HfZrSi2O8 (space group Cm), on the lattice of HfZrTi2O8 / PBEsol / electron effective mass: 1.99 electron masses
Ca3 O7 Ti2 (space group Imm2, no. 44) / MACE-MPA-0 (machine-learned potential) / volume: 12.5 Å³ per atom